KZn4P3 (space group R-3m), temperature: 300, doping: 20 by r2SCAN meta-GGA -> Fermi surface complexity factor at room temperature for a hole concentration of 10²⁰ cm⁻³ 2.8, power factor S²σ at optimal hole doping at room temperature for a relaxation time of 10 fs 8.9 μW/(cm K²), p-type PF_max (best axis, 300 K, τ = 10 fs) 13.4 μW/(cm K²), p-type PF_best/PF_worst at room temperature and the optimal doping for the best axis 39.1